Simulation summary

Q: What does r2SCAN give for an O atom (bonded to 1 Ga and 2 Zn; 3.11 Å from the defect) at interstitial H (charge -1; as a hydroxyl; nearest metals Zn at 2.4 Å, Ga at 2.5 Å, Ga at 2.6 Å, Zn at 2.6 Å and Ga at 2.9 Å) in Ga-Zn-O in the amorphous phase (Ga:Zn at. ratio 1:1) (remark: such values missed their lab check; a learned potential made the glass; metals trap two of the electrons; the sign means little, as η is near 1)?
A: The ¹⁷O quadrupolar coupling constant C_Q is 4.23 MHz and the quadrupolar asymmetry is 0.94.

Task: estimate the HSE06 on r2SCAN geometries result for an O atom (bonded to 1 In, 1 Ga and 1 Zn; to 2 In, 1 Ga and 1 Zn without the defect; 2.83 Å from the defect) at an O vacancy (charge 0; the missing O was bonded to 1 In, 1 Ga and 1 Zn; nearest metals Zn at 1.5 Å, In at 1.6 Å, Ga at 2.6 Å, Ga at 3.3 Å and In at 3.7 Å) in melt-quenched amorphous InGaZnO4 (quench rate 3 K/ps) (remark: such values missed their lab check; a learned potential made the glass).
Answer: ¹⁷O quadrupolar coupling constant C_Q 4.73 MHz

Task: estimate the LAK on r2SCAN geometries result for an O atom (bonded to 3 In; 2.96 Å from the defect) at interstitial H (charge -1; as H on metal; nearest metals In at 1.8 Å, In at 2.0 Å, Ga at 3.2 Å, Zn at 3.3 Å and Ga at 3.5 Å) in non-crystalline In–Ga–Zn oxide with [In]:[Ga]:[Zn] = 3:1:1 (remark: such values missed their lab check; a learned potential made the glass; usually not the lowest form at this charge).
Answer: ¹⁷O quadrupolar coupling constant C_Q 5.46 MHz

Q: What does r2SCAN give for an O atom (bonded to 1 In and 2 Ga at 1.84 to 2.09 Å) in amorphous In-Ga oxide (In:Ga = 1:2) (defect-free, quenched sample 5) (remark: such values missed their lab check; a learned potential made the glass)?
A: The ¹⁷O quadrupolar coupling constant C_Q is 5.41 MHz and the quadrupolar asymmetry is 0.51.

Task: estimate the LAK on r2SCAN geometries result for an O atom (bonded to 2 Ga and 1 Zn; 2.90 Å from the defect) at an O vacancy (charge +2; the missing O was bonded to 3 Ga; nearest metals Ga at 1.9 Å, Ga at 2.6 Å, Ga at 2.8 Å, Ga at 3.0 Å and Ga at 3.0 Å) in Ga-Zn-O in the amorphous phase (Ga:Zn at. ratio 5:1) (remark: such values missed their lab check; a learned potential made the glass; includes a lasting rearrangement of the glass; the sign means little, as η is near 1).
Answer: ¹⁷O quadrupolar coupling constant C_Q 4.89 MHz

Task: estimate the LAK on r2SCAN geometries result for an O atom (bonded to 3 In and 1 Zn; 3.03 Å from the defect) at an O vacancy (charge 0; the missing O was bonded to 1 In and 2 Zn; nearest metals Zn at 1.6 Å, Zn at 1.6 Å, In at 1.8 Å, In at 3.1 Å and In at 3.6 Å) in In-Zn-O in the amorphous phase (In:Zn at. ratio 5:1) (remark: such values missed their lab check; a learned potential made the glass; the sign means little, as η is near 1).
Answer: ¹⁷O quadrupolar coupling constant C_Q 1.18 MHz

Q: What does HSE06 on r2SCAN geometries give for an O atom (bonded to 2 In and 1 Ga at 1.79 to 2.13 Å) in In-Ga-O in the amorphous phase (In:Ga at. ratio 2:1) (pristine, quenched model 3) (remark: such values missed their lab check; a learned potential made the glass)?
A: The ¹⁷O quadrupolar coupling constant C_Q is 5.32 MHz.

Q: What does HSE06 on r2SCAN geometries give for an O atom (bonded to 4 In; 2.92 Å from the defect) at an O vacancy with one H 3.3 Å away (charge -1; as H on metal; the missing O was bonded to 2 Ga and 1 Zn; the metals nearest to the vacant site are Ga at 1.6 Å, In at 2.0 Å, Ga at 2.2 Å, Zn at 3.3 Å and In at 3.7 Å) in non-crystalline In–Ga–Zn oxide with [In]:[Ga]:[Zn] = 10:1:1 (remark: such values missed their lab check; a learned potential made the glass; it may ionize in a larger cell; metals trap two of the electrons, and in HSE06 such forms are almost never as stable as charge +1; includes a lasting rearrangement of the glass; the sign means little, as η is near 1)?
A: The ¹⁷O quadrupolar coupling constant C_Q is -2.05 MHz.

Q: What does LAK on r2SCAN geometries give for an O atom (bonded to 3 In and 1 Ga; 3.65 Å from the defect) at interstitial H (charge -1; as H on metal; nearest metals In at 1.8 Å, In at 1.9 Å, Ga at 2.9 Å, Ga at 3.0 Å and Ga at 3.1 Å) in amorphous In-Ga-Zn oxide (In:Ga:Zn = 3:2:1) (remark: such values missed their lab check; a learned potential made the glass; usually not the lowest form at this charge; includes a lasting rearrangement of the glass)?
A: The ¹⁷O quadrupolar coupling constant C_Q is 2.00 MHz.

Task: estimate the LAK on r2SCAN geometries result for an O atom (bonded to 3 In; 2.20 Å from the defect) at interstitial H (charge +1; as a hydroxyl; nearest metals In at 2.6 Å, In at 2.6 Å, In at 3.0 Å, In at 3.4 Å and In at 3.4 Å) in amorphous In-Ga oxide (In:Ga = 1:1) (remark: such values missed their lab check; a learned potential made the glass; the sign means little, as η is near 1).
Answer: ¹⁷O quadrupolar coupling constant C_Q -2.64 MHz

Q: What does HSE06 on r2SCAN geometries give for an O atom (bonded to 3 Ga at 1.81 to 2.08 Å) in non-crystalline In–Ga–Zn oxide with [In]:[Ga]:[Zn] = 1:4:1 (pristine, quenched model 6) (remark: such values missed their lab check; a learned potential made the glass)?
A: The ¹⁷O quadrupolar coupling constant C_Q is 5.34 MHz.

Task: estimate the r2SCAN result for an O atom (bonded to 2 In and 2 Zn; 3.70 Å from the defect) at interstitial H (charge +1; as a hydroxyl; nearest metals Zn at 2.4 Å, Zn at 2.5 Å, In at 2.6 Å, Zn at 2.6 Å and Zn at 3.0 Å) in In-Zn-O in the amorphous phase (In:Zn at. ratio 2:1) (remark: such values missed their lab check; a learned potential made the glass).
Answer: ¹⁷O quadrupolar coupling constant C_Q -2.80 MHz and quadrupolar asymmetry 0.55